First-principles data

Formula & System & Theory & Remark & Result \\
\hline
the gas-phase dissociative ionization e⁻ + V(O)Me2 → V(O)Me + CH3⁺ + 2 e⁻ & - & CCSD(T)//ωB97X-D3(BJ) & not checked against measurements; some of this molecule's thresholds have a large triples correction & thermochemical threshold at 0 K 12.49 eV \\
vacant N site near the junction of Si$_2$N$_2$O with the (001) surface of Si & 0.4 Å into the Si from interface 2, at a site bonded to 3 Si & r2SCAN meta-GGA & one site in one model; one charge is only metastable; the same calculation in HSE06 missed its lab check & (+1/0) charge transition level above the Si VBM 1.02 eV; (+1/-1) charge transition level above the Si VBM 0.91 eV; (0/-1) charge transition level above the Si VBM 0.80 eV \\
SiH$_2$Cl* → SiHCl* + H* on the Si-terminated TaSi$_2$(10$\bar{1}$2) surface & - & harmonic transition-state theory on optB88-vdW//rev-vdW-DF2 & the same calculation in rev-vdW-DF2 missed its lab check on barriers; further bonds break past the saddle & log₁₀ of the forward rate constant k$_f$ (s⁻¹) at 200 °C 13.0; log₁₀ of the forward rate constant k$_f$ (s⁻¹) at 300 °C 13.1; log₁₀ of the forward rate constant k$_f$ (s⁻¹) at 400 °C 13.1; log10 of the backward rate constant in site⁻¹ s⁻¹ at 300 °C and unit coverages 10.3 \\
substitutional hydrogen on an oxygen site, H_O, in amorphous indium gallium zinc oxide (In:Ga:Zn = 3:1:2) & charge -1, with H bonded to In at 1.77 Å, and 2.59 Å from the nearest O & r2SCAN meta-GGA & a learned potential made the glass; this method's wavenumbers just missed their lab check & maximum harmonic vibrational wavenumber of H 1657 1/cm; Bader charge of the hydrogen atom -0.43 e \\